Simulation summary

HSEsol gives a neutral H vacancy (site 1 of 2) in Y2H2ClI3 (space group P3m1, no. 156) (32-atom cell) a calculated width of the largest electronic gap close to E_F of 1.953 eV, a calculated HOMO-LUMO energy gap ΔE_HL of 1.095 eV, a total spin magnetic moment of the cell of 1 μ_B and a largest on-site spin moment of 0.080 μ_B. HISS predicts that a (010) slab of ordered In0.5Al0.5Se (space group Cc, no. 9) (13.0 Å film) (remark: doubtful: it includes the strain energy of another functional's geometry) has a surface energy σ of 0.2 J/m2. SevenNet-l3i5 (machine-learned potential) predicts that ordered Hf1.5Zr0.5Ni2GaSb (space group C2, no. 5) has a transverse acoustic velocity v_T in polycrystalline form of 2.015 km/s and a θ_D from the mean sound velocity of 256.2 K. r2SCAN+rVV10 predicts that a neutral V vacancy in TaV2Mn3 (space group P4/mmm) (24-atom cell, from the pure elements) (remark: doubtful) has a formation energy E_f of 3.2 eV. r2SCAN meta-GGA gives Sr2Pt3AuGe4 (space group P-4m2, no. 115) an a of 4.469 Å and a lattice constant c of 10.06 Å. r2SCAN meta-GGA gives Ti3Mo3Ge2Si (space group P-62m, no. 189) an a of 6.993 Å, a lattice constant c of 3.273 Å, a D_calc of 7.245 g/cm3, a mean nearest-neighbor separation of 2.562 Å and a shortest nearest-neighbor distance of 2.448 Å. PBEsol+DMFT gives a neutral Y-on-Co antisite in YCo4Ni8 (space group C2/m, no. 12) (26-atom cell) a largest long-lived d-shell local moment in the paramagnetic state of 0.917 μ_B and a maximum instantaneous local moment of a d shell of 1.608 μ_B. HSE06 hybrid DFT gives a (010) slab of SrCa2In2Ge (space group Cmcm, no. 63) (17.5 Å film) a DOS within ~0.2 eV of E_F of 0.312 states/eV per atom. DFT-LDA gives a (100) slab of CaIrSn (space group P4/nmm, no. 129) (8.8 Å film) an electron work function of 3.2 eV. PET-OMAD-S (machine-learned potential) predicts that a neutral Nb-on-W antisite (site 2 of 3) in NbW7 (space group R-3m, no. 166) (32-atom cell, Nb-rich) has a formation energy E_f of -0.2 eV. HSE06 hybrid DFT gives CoPdNi4 (space group P4mm, no. 99) (remark: doubtful: the cell isn't fully relaxed) a calculated E_g of 0.0 eV. r2SCAN meta-GGA predicts that Zr2Pd9Zn (space group P4/mmm, no. 123) has a DOS within ~0.4 eV of E_F of 0.461 states/eV per atom. HISS gives the (100) surface of IrF4 (space group Fdd2) (9.4 Å film) a calculated E_g of 1.1 eV. r2SCAN meta-GGA gives Co incorporated on the vanadium sublattice (site 1 of 2) in V2O3 (space group Ia-3, no. 206) (1 in 16) (remark: doubtful: the reference from which the result counts may be unsound) a substitution energy E_sub of 2.9 eV. BLYP predicts that a neutral P-on-Ti antisite in TiIrP (space group Pnma, no. 62) (24-atom cell, from the pure elements) (remark: doubtful: it includes the strain energy of another functional's geometry) has a formation energy E_f of 4.1 eV. MACE-MPA-0 (machine-learned potential) gives Cu4ZnAl (space group C2/m) a Hill shear modulus of 40.80 GPa, an E_Hill of 110.3 GPa, a ν_VRH of 0.352, an isotropic aggregate V_P of 4.860 km/s, a transverse acoustic velocity v_T in polycrystalline form of 2.321 km/s and a θ_D from the mean sound velocity of 333.4 K. HSE06 hybrid DFT gives CdIn4As4Se (space group R3m) a volume per atom of 29 Å3/atom. r2SCAN meta-GGA predicts that Mn substituting for Nb in NbCoAl (space group I4mm) (1 in 9) (remark: doubtful: the cells may be in different spin or electronic states, so their differences needn't come from the stated change) has an a of 2.890 Å, a lattice constant c of 10.17 Å, a mean dopant–neighbour distance over the 14 closest atoms of 2.853 Å and a per-atom volume change ΔV/V_0 of -0.388 %. HSE06 hybrid DFT gives NbWMo2 (space group F-43m, no. 216) a DOS within ~0.2 eV of E_F of 0.355 states/eV per atom and an average Fermi velocity of 8.661 10⁵ m/s. PET-MAD-S 1.6 (machine-learned potential) gives Ta5CdSe12 (space group Cm, no. 8) (middle pair) (remark: doubtful: it includes the strain energy of another functional's geometry) a pair binding energy (negative = bound) of -0.216 eV. r2SCAN meta-GGA gives a (001) slab of Fe2Pd6Ag (space group C2/m, no. 12) (7.6 Å film) a DOS within ~0.2 eV of E_F of 0.575 states/eV per atom, a spin polarisation in the vicinity of the Fermi level of -56.51 % and a largest on-site spin moment of 3.612 μ_B. HSE06 hybrid DFT gives Li12TaBi3O16 (space group R3m, no. 160) a m_e* of 0.69 mₑ. r2SCAN meta-GGA gives As incorporated on the Si sublattice in Sc2Fe3Si (space group P6_3/mmc, no. 194) (1 in 6) a DOS within ~0.4 eV of E_F of 0.692 states/eV per atom, a spin polarisation in the vicinity of the Fermi level of -39.85 %, a total spin magnetic moment of the cell of 31.52 μ_B and a largest on-site spin moment of 2.426 μ_B. HSE06 hybrid DFT predicts that a (100) slab of Sr2Pd2Ga (space group Immm, no. 71) (8.6 Å film) has a calculated E_g of 0.0 eV. r2SCAN+rVV10 gives a freestanding sheet of TlAsS2 (space group P-1, no. 2) (1 layer) a m_e* of 1.55 mₑ. HSE06 hybrid DFT predicts that Au incorporated on the Cu sublattice (site 1 of 8) in RuCu8Al3 (space group P3m1, no. 156) (3.12% Au) has a DOS within ~0.4 eV of E_F of 0.275 states/eV per atom. DFT (PBEsol) gives a neutral W vacancy (site 2 of 3) in HfW3N2 (space group P4mm, no. 99) (24-atom cell, from the pure elements) a formation energy E_f of 2.7 eV. r2SCAN meta-GGA predicts that La incorporated on the Ba sublattice in BaIrF6 (space group R-3m, no. 166) (1 in 8) (remark: doubtful: the run may have ended in a false, metastable or unconverged electronic or spin state) has a DOS within ~0.4 eV of E_F of 0.324 states/eV per atom and a spin polarisation in the vicinity of the Fermi level of -80.92 %. r2SCAN meta-GGA gives ordered MgHf0.5Zr0.5N2 (space group P2/m, no. 10) an a of 5.445 Å, a lattice parameter b of 3.197 Å and a lattice constant c of 5.538 Å. r2SCAN meta-GGA gives GaAlBAs3 (space group Pm, no. 6) a hole eff. mass (directional harmonic avg.) of 0.192 mₑ. r2SCAN meta-GGA gives Tl incorporated on the Ga sublattice in chalcopyrite CuGaSe2 (10% Tl) an a of 5.631 Å, a lattice constant c of 11.19 Å, a mean dopant–neighbour distance over the 4 closest atoms of 2.670 Å and a per-atom volume change ΔV/V_0 of 1.681 %. DFT (PBEsol) predicts that ScPSe (space group P4/nmm, no. 129) has a formation energy per atom of -1.3 eV/atom.